crystal	space group	case	functional	result	expt.
NaLuMg6S8	#166	temperature: 300	r2SCAN	largest principal value of the r2SCAN BTE lattice thermal conductivity tensor at 300 K 12.13 W/(m K); lattice contribution to the thermal conductivity at 300 K (directional average, single isotope per element, r2SCAN + BTE) 9.08 W/(m K); τ_4ph⁻¹/τ_tot⁻¹ for heat-carrying modes (r2SCAN-BTE, T = 300 K) 15.2 %; MFP below which phonons contribute 50% of κ_lat at 300 K (r²SCAN, BTE) 27.8 nm; lattice contribution to the thermal conductivity along a at 300 K (Boltzmann transport, r2SCAN functional) 12.13 W/(m K); component of the lattice thermal conductivity tensor along b at 300 K (DFT-r2SCAN, BTE) 12.13 W/(m K)	-
PtGeO4	#10	temperature: 300	r2SCAN	largest principal value of the r2SCAN BTE lattice thermal conductivity tensor at 300 K 46.99 W/(m K); lattice contribution to the thermal conductivity at 300 K (directional average, single isotope per element, r2SCAN + BTE) 32.84 W/(m K); τ_4ph⁻¹/τ_tot⁻¹ for heat-carrying modes (r2SCAN-BTE, T = 300 K) 13.0 %; MFP below which phonons contribute 50% of κ_lat at 300 K (r²SCAN, BTE) 62.1 nm; lattice contribution to the thermal conductivity along a at 300 K (Boltzmann transport, r2SCAN functional) 23.89 W/(m K); component of the lattice thermal conductivity tensor along b at 300 K (DFT-r2SCAN, BTE) 46.99 W/(m K)	-
In2AsP	P-4m2	temperature: 300	r2SCAN	largest principal value of the r2SCAN BTE lattice thermal conductivity tensor at 300 K 43.03 W/(m K); lattice contribution to the thermal conductivity at 300 K (directional average, single isotope per element, r2SCAN + BTE) 42.16 W/(m K); r2SCAN four-phonon scattering fraction for heat-carrying modes at 300 K 30 %; MFP below which phonons contribute 50% of κ_lat at 300 K (r²SCAN, BTE) 1166.3 nm; lattice contribution to the thermal conductivity along a at 300 K (Boltzmann transport, r2SCAN functional) 43.03 W/(m K); component of the lattice thermal conductivity tensor along b at 300 K (DFT-r2SCAN, BTE) 43.03 W/(m K)	-
HgAl2GeAs4	#121	temperature: 300, grain: 50	r2SCAN+rVV10	largest principal value of the r2SCAN BTE lattice thermal conductivity tensor at 300 K 6.76 W/(m K); lattice contribution to the thermal conductivity at 300 K (directional average, single isotope per element, r2SCAN + BTE) 6.36 W/(m K); τ_4ph⁻¹/τ_tot⁻¹ for heat-carrying modes (r2SCAN-BTE, T = 300 K) 18.0 %; MFP below which phonons contribute 50% of κ_lat at 300 K (r²SCAN, BTE) 63.2 nm; lattice contribution to the thermal conductivity along a at 300 K (Boltzmann transport, r2SCAN functional) 6.76 W/(m K); component of the lattice thermal conductivity tensor along b at 300 K (DFT-r2SCAN, BTE) 6.76 W/(m K)	-
TiPdPb	#216	temperature: 300	r2SCAN	largest principal value of the r2SCAN BTE lattice thermal conductivity tensor at 300 K 9.07 W/(m K); lattice contribution to the thermal conductivity at 300 K (directional average, single isotope per element, r2SCAN + BTE) 9.24 W/(m K); τ_4ph⁻¹/τ_tot⁻¹ for heat-carrying modes (r2SCAN-BTE, T = 300 K) 10.1 %; MFP below which phonons contribute 50% of κ_lat at 300 K (r²SCAN, BTE) 131.5 nm; lattice contribution to the thermal conductivity along a at 300 K (Boltzmann transport, r2SCAN functional) 9.07 W/(m K); component of the lattice thermal conductivity tensor along b at 300 K (DFT-r2SCAN, BTE) 9.07 W/(m K)	-
MoAs2Te2	P3m1	temperature: 300	r2SCAN+rVV10	largest principal value of the r2SCAN BTE lattice thermal conductivity tensor at 300 K 23.32 W/(m K); lattice contribution to the thermal conductivity at 300 K (directional average, single isotope per element, r2SCAN + BTE) 16.09 W/(m K); τ_4ph⁻¹/τ_tot⁻¹ for heat-carrying modes (r2SCAN-BTE, T = 300 K) 10.0 %; MFP below which phonons contribute 50% of κ_lat at 300 K (r²SCAN, BTE) 62.9 nm; lattice contribution to the thermal conductivity along a at 300 K (Boltzmann transport, r2SCAN functional) 23.32 W/(m K); component of the lattice thermal conductivity tensor along b at 300 K (DFT-r2SCAN, BTE) 23.32 W/(m K)	-
V2O5 (vanadium(V) oxide)	#85	temperature: 300	r2SCAN+rVV10	largest principal value of the r2SCAN BTE lattice thermal conductivity tensor at 300 K 5.80 W/(m K); lattice contribution to the thermal conductivity at 300 K (directional average, single isotope per element, r2SCAN + BTE) 4.63 W/(m K); τ_4ph⁻¹/τ_tot⁻¹ for heat-carrying modes (r2SCAN-BTE, T = 300 K) 11.0 %; MFP below which phonons contribute 50% of κ_lat at 300 K (r²SCAN, BTE) 18.5 nm; lattice contribution to the thermal conductivity along a at 300 K (Boltzmann transport, r2SCAN functional) 5.80 W/(m K); component of the lattice thermal conductivity tensor along b at 300 K (DFT-r2SCAN, BTE) 5.80 W/(m K)	V2O5 (Pmmn): thermal conductivity 4.4 W/(m K) (298 K)
Y2WO6	P212121	-	r2SCAN	largest principal value of the r2SCAN BTE lattice thermal conductivity tensor at 300 K 3.39 W/(m K); lattice heat conductivity over linear thermal expansivity (λ_lat/α) at 300 K with the r2SCAN functional 0.50 MW/m	-